At the r2SCAN+rVV10 level, Bi₄GeSe₇ (space group P3̄m1, #164) shows an average atomic basin volume of bismuth from Bader analysis of 24.1 Å^3, an average atomic basin volume of germanium from Bader analysis of 18.5 Å^3 and an average atomic basin volume of selenium from Bader analysis of 31.4 Å^3. According to DFT (r2SCAN), Na₂S₅ (disodium pentasulfide) (space group Pnma, #62) has an average atomic basin volume of sodium from Bader analysis of 9.6 Å^3 and an average atomic basin volume of sulfur from Bader analysis of 28.6 Å^3. According to DFT (r2SCAN), Ca2Ga2O5 (space group Ima2) has an average atomic basin volume of calcium from Bader analysis of 11.5 Å^3, an average atomic basin volume of gallium from Bader analysis of 8.0 Å^3 and an average atomic basin volume of oxygen from Bader analysis of 13.9 Å^3. At the r2SCAN+rVV10 level, EuV2O2F8 (space group P-1) shows an average atomic basin volume of europium from Bader analysis of 15.7 Å^3, an average atomic basin volume of vanadium from Bader analysis of 6.7 Å^3, an average atomic basin volume of oxygen from Bader analysis of 15.6 Å^3 and an average atomic basin volume of fluorine from Bader analysis of 13.0 Å^3. According to DFT (r2SCAN), CaBiO₃ (space group R3̄, #148) has an average atomic basin volume of calcium from Bader analysis of 12.4 Å^3, an average atomic basin volume of bismuth from Bader analysis of 16.4 Å^3 and an average atomic basin volume of oxygen from Bader analysis of 15.5 Å^3. At the DFT (r2SCAN) level, Bi₃InTa₄O₁₆ (space group P1, #1) shows an average atomic basin volume of bismuth from Bader analysis of 17.4 Å^3, an average atomic basin volume of indium from Bader analysis of 12.4 Å^3, an average atomic basin volume of tantalum from Bader analysis of 9.2 Å^3 and an average atomic basin volume of oxygen from Bader analysis of 13.4 Å^3. At the DFT (r2SCAN) level, Zr6Zn5Al (space group Immm) shows an average atomic basin volume of zirconium from Bader analysis of 17.1 Å^3, an average atomic basin volume of zinc from Bader analysis of 19.6 Å^3 and an average atomic basin volume of aluminum from Bader analysis of 21.6 Å^3. At the r2SCAN+rVV10 level, In(SH)Se (space group Cmc2₁, #36) shows an average atomic basin volume of indium from Bader analysis of 17.3 Å^3, an average atomic basin volume of hydrogen from Bader analysis of 5.8 Å^3, an average atomic basin volume of selenium from Bader analysis of 33.0 Å^3 and an average atomic basin volume of sulfur from Bader analysis of 28.1 Å^3. At the DFT (r2SCAN) level, Na₂H₂P₂O₇ (space group Fddd, #70) shows an average atomic basin volume of sodium from Bader analysis of 8.8 Å^3, an average atomic basin volume of hydrogen from Bader analysis of 1.1 Å^3, an average atomic basin volume of phosphorus from Bader analysis of 2.9 Å^3 and an average atomic basin volume of oxygen from Bader analysis of 16.7 Å^3. According to DFT (r2SCAN), CoNiZnAl (space group F-43m) has an average atomic basin volume of cobalt from Bader analysis of 14.6 Å^3, an average atomic basin volume of nickel from Bader analysis of 14.8 Å^3, an average atomic basin volume of zinc from Bader analysis of 11.2 Å^3 and an average atomic basin volume of aluminum from Bader analysis of 6.0 Å^3. According to DFT (r2SCAN), La3Pt (space group Pnma) has an average atomic basin volume of lanthanum from Bader analysis of 31.6 Å^3 and an average atomic basin volume of platinum from Bader analysis of 34.1 Å^3. At the r2SCAN+rVV10 level, K₃Na₃MgCl₈ (space group R3̄m, #166) shows an average atomic basin volume of potassium from Bader analysis of 20.7 Å^3, an average atomic basin volume of sodium from Bader analysis of 9.3 Å^3, an average atomic basin volume of magnesium from Bader analysis of 5.7 Å^3 and an average atomic basin volume of chlorine from Bader analysis of 34.9 Å^3. According to DFT (r2SCAN), Na₅AgP₂ (space group P6₃/mmc, #194) has an average atomic basin volume of sodium from Bader analysis of 11.1 Å^3, an average atomic basin volume of silver from Bader analysis of 34.8 Å^3 and an average atomic basin volume of phosphorus from Bader analysis of 48.9 Å^3. According to r2SCAN+rVV10, RaAgAmTe₃ (space group Cmcm, #63) has an average atomic basin volume of silver from Bader analysis of 22.5 Å^3, an average atomic basin volume of radium from Bader analysis of 32.5 Å^3, an average atomic basin volume of americium from Bader analysis of 22.8 Å^3 and an average atomic basin volume of tellurium from Bader analysis of 41.9 Å^3. At the DFT (r2SCAN) level, Ta8Mn (space group I4/mmm) shows an average atomic basin volume of tantalum from Bader analysis of 17.8 Å^3 and an average atomic basin volume of manganese from Bader analysis of 15.2 Å^3. According to r2SCAN+U, ordered PuBr₀.₅Cl₂.₅ (space group Pm, #6) has an average atomic basin volume of plutonium from Bader analysis of 19.5 Å^3, an average atomic basin volume of bromine from Bader analysis of 31.8 Å^3 and an average atomic basin volume of chlorine from Bader analysis of 26.6 Å^3. According to DFT (r2SCAN), ZnH₄C₄O₄ (zinc succinate) (space group C2/c, #15) has an average atomic basin volume of zinc from Bader analysis of 11.2 Å^3, an average atomic basin volume of hydrogen from Bader analysis of 6.5 Å^3, an average atomic basin volume of carbon from Bader analysis of 6.8 Å^3 and an average atomic basin volume of oxygen from Bader analysis of 16.9 Å^3. According to r2SCAN+U+rVV10, CuMnBr5 (space group C2/c) has an average atomic basin volume of copper from Bader analysis of 13.3 Å^3, an average atomic basin volume of manganese from Bader analysis of 10.8 Å^3 and an average atomic basin volume of bromine from Bader analysis of 32.9 Å^3. According to r2SCAN+rVV10, K3NaPa2Te6 (space group C2/m) has an average atomic basin volume of potassium from Bader analysis of 22.5 Å^3, an average atomic basin volume of sodium from Bader analysis of 10.4 Å^3, an average atomic basin volume of protactinium from Bader analysis of 23.6 Å^3 and an average atomic basin volume of tellurium from Bader analysis of 52.0 Å^3. At the DFT (r2SCAN) level, TiTaMn2Ir2Al2 (space group P-4m2) shows an average atomic basin volume of titanium from Bader analysis of 8.9 Å^3, an average atomic basin volume of tantalum from Bader analysis of 12.6 Å^3, an average atomic basin volume of manganese from Bader analysis of 13.6 Å^3, an average atomic basin volume of iridium from Bader analysis of 25.3 Å^3 and an average atomic basin volume of aluminum from Bader analysis of 5.5 Å^3. At the DFT (r2SCAN) level, Ni₇Sn₃ (space group C2/m, #12) shows an average atomic basin volume of nickel from Bader analysis of 12.1 Å^3 and an average atomic basin volume of tin from Bader analysis of 15.6 Å^3. According to DFT (r2SCAN), WIrPt (space group Imm2, #44) has an average atomic basin volume of tungsten from Bader analysis of 12.7 Å^3, an average atomic basin volume of iridium from Bader analysis of 16.0 Å^3 and an average atomic basin volume of platinum from Bader analysis of 16.1 Å^3. According to r2SCAN+rVV10, RbGeAt3 (space group P21/m) has an average atomic basin volume of rubidium from Bader analysis of 30.7 Å^3, an average atomic basin volume of germanium from Bader analysis of 24.8 Å^3 and an average atomic basin volume of astatine from Bader analysis of 53.9 Å^3. According to r2SCAN+U, KUSi2O7 (space group P4/mbm) has an average atomic basin volume of potassium from Bader analysis of 20.7 Å^3, an average atomic basin volume of uranium from Bader analysis of 15.6 Å^3, an average atomic basin volume of silicon from Bader analysis of 2.8 Å^3 and an average atomic basin volume of oxygen from Bader analysis of 18.0 Å^3.